Calculated properties

crystal & space group & case & method & mean outward displacement of first-shell atoms from the defect site [Å] & max. displacement of host atoms [Å] \\
\hline
B-type Sc2O3 & C2/m & neutral O vacancy (site 4 of 5), 30-atom cell & GGA-PBE & 0.051 & 0.056 \\
In$_3$P$_2$As & #25 & neutral missing In atom (site 1 of 4), periodic cell with 24 atoms & r²SCAN & -0.186 & 0.421 \\